First-principles data

[transition-state theory on ωB97M-V//r²SCAN+rVV10] bare amorphous HfO2 substrate, reaction Mo(PhEt)2 → Mo(PhEt)* + PhEt (Mo(PhEt)2 = bis(ethylbenzene)molybdenum), at a gas pressure of 10 Pa, in a 1.19 nm² simulation cell (remark: r2SCAN+rVV10 missed its lab check on sticking probabilities; a higher saddle may lie on the way; a lower path may exist; an unconfirmed saddle; an upper limit; crowded by its periodic images; one patch of a glass that a learned potential made): Arrhenius activation energy of the reaction from the adsorbed state (250 °C) = 1.99 eV, log10 of the rate constant of the reaction from the adsorbed state in s⁻¹ (250 °C) = -6.5